Simulation summary

Calculations on Fe3Co2Ni5 (space group P3m1, #156) with DFT-HSE06 (remark: doubtful) yield a formation energy of -0.02 eV atom⁻¹.

With DFT-PBEsol, we obtain for Ca4Pt2Pd (space group R-3m, #166) an elastic stiffness c33 of 87.58 GPa, an elastic stiffness c44 of 30.27 GPa, a Poisson's ratio (Hill) of 0.305, a polycrystalline longitudinal elastic wave velocity vl of 3.729 km s⁻¹, a transverse sound velocity vt of the polycrystalline aggregate of 1.976 km s⁻¹ and a Debye temperature from elastic constants of 230.4 K.

With PET-OMat-S (machine-learned potential), we obtain for the (001) surface of Au12Ge (space group Im-3) (11.5 Å film) a surface energy γ of 0.70 J m⁻².

Calculations on vanadium at the Si position in CuSiO3 (space group Pmma, #51) (1 in 8) with DFT-HSE06 (remark: not the ground state) yield a calculated energy gap between occupied and unoccupied states of 2.471 eV, a total spin moment per cell of 9 μB and a max. atomic spin moment ms of 0.799 μB.

Calculations on V substituting for Hf in Hf2TiS2Se4 (space group P-3m1) (1 in 8) with DFT (LDA) (remark: doubtful: it includes the strain energy of another functional's geometry) yield a substitutional energy of 2.18 eV.

Calculations on Fe substituting for Ni in Rb2Co2NiS4 (space group Fmmm) (1 in 4) with r2SCANh (remark: doubtful: the cells may be in different spin or electronic states, so their differences needn't come from the stated change) yield a calculated width of the largest electronic gap close to EF of 1.465 eV, a calculated energy gap between occupied and unoccupied states of 1.465 eV and a max. atomic spin moment ms of 2.134 μB.

With DFT-r2SCAN, we obtain for the (10-10) surface of Sc4AgCu2Ga (space group R-3m) (4.0 Å film) a DOS within ~0.2 eV of EF of 1.074 states/eV per atom.

Calculations on the In_Hg defect in CdHgZn2Se4 (space group Pmm2, #25) (1 in 4) with PBEsol+D3 (remark: doubtful: it includes the strain energy of another functional's geometry) yield a substitutional energy of 0.01 eV.

With rev-vdW-DF2, we obtain for the V_Au[0] defect (site 2 of 2) in Ba6PtAu2P (space group R3, #146) (40-atom cell, from the pure elements) (remark: doubtful: it includes the strain energy of another functional's geometry) an energy of formation of 1.22 eV.

With DFT (LDA), we obtain for the (100) surface of Cs2PtF4Cl2 (space group I4/mmm) (7.0 Å film) (remark: doubtful: it includes the strain energy of another functional's geometry) a surface energy γ of 0.19 J m⁻².

Calculations on a Fe3Pt2Ni(0 1 0) slab (space group C2/m, #12) (7.9 Å film) with r2SCAN+rVV10 (remark: doubtful: it includes the strain energy of another functional's geometry) yield a surface energy γ of 2.48 J m⁻².

Calculations on Ir substituting for Pt in L10 CoPt (space group P4/mmm) (25% Ir) with DFT (LDA) yield a DOS within ~0.4 eV of EF of 1.395 states/eV per atom, a spin polarization ratio near the Fermi energy of -24.96 %, a total spin moment per cell of 8.014 μB and a max. atomic spin moment ms of 1.610 μB.

With DFT-PBEsol, we obtain for CrMnSb2O8 (space group Cmmm) (remark: not the ground state) an atomic volume of 10.9 Å3/atom.

With DFT-r2SCAN, we obtain for Ca2FeIrO6 (space group C2/m, #12) (remark: not the ground state) an a-axis length of 9.373 Å, a unit-cell parameter b of 5.449 Å and a c of 5.497 Å.

With DFT-r2SCAN, we obtain for Hf3PtCu2Zn3 (space group P-62m, #189) a formation energy of -0.42 eV atom⁻¹.

Calculations on a CaGeSeO6(11-20) slab (space group P312, #149) (4.9 Å film) with DFT (LDA) yield a calculated smallest valence-to-conduction band gap at the same k-point of 2.564 eV.

With DFT-PBEsol, we obtain for Hf4ZnGa (space group P4/mcc, #124) an elastic stiffness c33 of 149.9 GPa, an elastic stiffness c44 of 55.65 GPa, a Poisson's ratio (Hill) of 0.327, a polycrystalline longitudinal elastic wave velocity vl of 3.859 km s⁻¹, a transverse sound velocity vt of the polycrystalline aggregate of 1.957 km s⁻¹ and a Debye temperature from elastic constants of 244.9 K.

With r2SCAN-L, we obtain for MgCrO3 (space group R-3, #148) a magnetic moment per atom of 0.40 μ_B/atom.

Calculations on the Bi_V defect in VS2 (space group P63mc, #186) (1 in 8) with rev-vdW-DF2 yield a DOS within ~0.4 eV of EF of 0.617 states/eV per atom, a spin polarization ratio near the Fermi energy of 27.31 %, a total spin moment per cell of 4.582 μB and a max. atomic spin moment ms of 1.121 μB.

With r2SCAN+D3(BJ)-ATM, we obtain for the Mg_Ca defect in SrCa2As2 (space group P-3m1, #164) (1 in 12) a substitutional energy of 0.83 eV.

Calculations on PbSe2 (space group Pa-3) with DFT-HSE06 yield a calculated smallest valence-to-conduction band gap at the same k-point of 1.218 eV.

With rMS-RPBEl, we obtain for a HgSnS(0 1 0) slab (space group P21/m, #11) (9.9 Å film) an ionization potential of 4.01 eV.

Calculations on Al3PAsSb (space group C222) with mBEEF (remark: doubtful: it includes the strain energy of another functional's geometry) yield a formation energy of -0.52 eV atom⁻¹.

With SCAN+rVV10, we obtain for the (100) surface of BaGaAl (space group P4/nmm) (11.1 Å film) (remark: doubtful: it includes the strain energy of another functional's geometry) a surface energy γ of 0.85 J m⁻².